Simulation summary

compound & space group & theory & L* & CIELAB a* & CIELAB b* & CIELAB chroma C* \\
\hline
Sr3Al3Ge2 & Cmcm & r²SCAN & 73 & 1 & -3 & 3 \\
Y2Pd4P3 & I-4m2 & r²SCAN & 73 & 0.00 & 3 & 3 \\
SrLaIr4Ge4 & P4/mmm & r²SCAN & 70 & 3 & -2 & 4 \\
Ag2Hg2I3 & C2/m & r2SCAN+rVV10 & 50 & 0.00 & -8 & 8 \\
Cu5Zn4Ga & P4/mmm & r²SCAN & 81 & 3 & 1 & 3 \\
Ti2CrGe2 & P4/mbm & r²SCAN & 77 & -1 & 1 & 1 \\
zirconium disilicide & Cmcm & r²SCAN & 78 & -1 & 1 & 2 \\
Sr3MgZn & Cmcm & r²SCAN & 79 & 8 & 3 & 9 \\
ZnGaAl14 & Amm2 & r²SCAN & 97 & 0.00 & 0.00 & 0.00 \\
ScNiP & P21/m & r²SCAN & 75 & 1 & 1 & 2 \\
La2Pt4Ga5 & Fmmm & r²SCAN & 76 & -3 & 6 & 7 \\
SrZn4Sn3 & P4/mmm & r²SCAN & 80 & 0.00 & -6 & 6 \\
CeBi2O4Te & P4/mmm & r2SCAN+U & 64 & 3 & -6 & 7 \\
Sc2MgZr & R3m & r²SCAN & 80 & 5 & 8 & 9 \\
ScAu6Zn5 & Cmmm & r²SCAN & 89 & -1 & 1 & 2 \\
SrYMg4 & F-43m & r²SCAN & 75 & 22 & -1 & 22 \\
Sr2AuZn & P21/m & r²SCAN & 82 & 5 & 10 & 11 \\
TmTc2 & P63/mmc & r²SCAN & 83 & 1 & 2 & 2 \\
Y2SnSe & I41/amd & r2SCAN+rVV10 & 69 & 0.00 & 2 & 2 \\
ZrOsGe & P-62m & r²SCAN & 76 & -1 & -3 & 3 \\
V3Ru4Cu & R-3m & r²SCAN & 85 & -1 & 0.00 & 1 \\
CaScPt2Al & I-4m2 & r²SCAN & 70 & 5 & 1 & 5 \\
Ca2Pd2ZnAl & Ibam & r²SCAN & 89 & -3 & 13 & 13 \\
YSn2 & Cmmm & r²SCAN & 79 & 1 & 1 & 2 \\
Ni2PdBi4 & C2/m & r²SCAN & 82 & 2 & 3 & 4 \\
BaAg2Ga5 & Immm & r²SCAN & 86 & 0.00 & 0.00 & 0.00 \\
Zr2NiIr & Amm2 & r²SCAN & 79 & 1 & 4 & 4 \\
La2Pd3Si & Fmmm & r²SCAN & 74 & 7 & 0.00 & 7 \\
La4IrAu & P21/m & r²SCAN & 81 & -1 & 15 & 15 \\
ZrPTe & P4/nmm & r2SCAN+rVV10 & 68 & 0.00 & -7 & 7 \\
Y2Ga5Al & I4/mmm & r²SCAN & 87 & -2 & 0.00 & 2 \\
TaNbW2 & F-43m & r²SCAN & 79 & 0.00 & 2 & 2 \\